{"compound": "MgTiN₂", "space_group": "#26", "method": "r2SCAN", "theoretical electronic band gap [eV]": 1.0}
{"compound": "Zr₂O", "space_group": "#164", "system": "without spin polarization", "method": "r2SCAN", "volume per atom [Å³ per atom]": 16}
{"compound": "La₂Mo₂O₉ (LAMOX)", "space_group": "#2", "method": "r2SCAN+U", "magnetization M [μB/atom]": 0.0}
{"compound": "Hf6N2Po", "space_group": "C2221", "method": "r2SCAN", "magnetization M [μB/atom]": 0.0}
{"compound": "Rb2Si4O9", "space_group": "P63/m", "method": "G₀W₀@r2SCAN, before the exciton", "theoretical G0W0 band gap without excitonic effects [eV]": 8.27}
{"compound": "Mn2Co3Ga", "space_group": "P-3m1", "system": "(01-12) surface", "method": "r2SCAN", "surface energy γ [J m-2]": 2.2}
{"compound": "3C-silicon carbide", "method": "r2SCAN", "G [GPa]": 204, "elastic modulus (E) [GPa]": 471, "experiment": "shear modulus 168 GPa (β, single crystal, unrelaxed, resolved on {111}<110> slip system, from measured elastic constants), Young's modulus 450 GPa (polycrystal, CVD, average of commercial grades)"}
{"compound": "PoO₂ (polonium dioxide)", "space_group": "#225", "method": "r2SCANh", "magnetization M [μB/atom]": 0.0}
{"compound": "Li₂CdSiTe₂S₂", "space_group": "#5", "method": "an optimally tuned hybrid with spin-orbit coupling", "theoretical electronic band gap [eV]": 3.2}
{"compound": "Bi₂SnS₄", "space_group": "#166", "method": "r2SCAN", "E_f [eV per atom]": -0.4}
{"compound": "Al₄Sb₃As", "space_group": "#215", "method": "the Wannier-Mott model (on r2SCAN's masses and permittivity)", "remark": "by the Wannier-Mott model", "theoretical Eb of the optical-gap exciton [eV]": 0.01}
{"compound": "NaGdCd₁₀O₈S₄", "space_group": "#1", "method": "r2SCAN", "G [GPa]": 14, "elastic modulus (E) [GPa]": 40}
{"compound": "Cu₃SnTa₃O₁₁", "space_group": "#167", "method": "r2SCAN+U", "theoretical Eg (direct) [eV]": 2.39}
{"compound": "AuInSe2", "space_group": "R-3m", "method": "HSE06", "theoretical electronic band gap [eV]": 0.8}
{"compound": "NaBeP", "space_group": "#194", "method": "HSE06", "theoretical Eg (direct) [eV]": 2.67}
{"compound": "RbAlTi₃O₈", "space_group": "#8", "method": "DD-r2SCANH with spin-orbit coupling", "theoretical electronic band gap [eV]": 4.9}
{"compound": "(10-10) CuCo₅Au₆O₁₂ surface", "space_group": "#162", "method": "r2SCAN+U", "surface energy γ [J m-2]": 1.1}
{"compound": "Al₂O₃ (alumina)", "space_group": "#148", "system": "(11-23) slab", "method": "r2SCAN", "surface energy γ [J m-2]": 1.6, "experiment": "Al2O3 (phase not stated): mean surface energy 0.905 J/m² (polycrystal)"}
{"compound": "La4Pd2ThTe8", "space_group": "C2", "method": "r2SCAN+rVV10", "G [GPa]": 26, "elastic modulus (E) [GPa]": 68}
{"compound": "Zr₅TiMo₁₂O₄₇Se", "space_group": "#1", "method": "r2SCAN+rVV10", "volume per atom [Å³ per atom]": 16}
{"compound": "Gd₇TiTa₈O₃₂", "space_group": "#5", "method": "r2SCAN", "volume per atom [Å³ per atom]": 13}
{"compound": "Li2Hf3Te7", "space_group": "R3", "method": "r2SCAN+rVV10", "magnetization M [μB/atom]": 0.0}
{"compound": "Hf₂₆N₃₅", "space_group": "#12", "method": "r2SCAN", "density [g/cm³]": 10.74, "formation energy with respect to competing phases [meV/atom]": 43, "cohesive energy [eV per atom]": 7.28, "total DOS at the Fermi energy [per eV per atom]": 0.04}
{"compound": "CaCuF4", "space_group": "I4/mcm", "method": "HSE06", "theoretical electronic band gap [eV]": 5.6}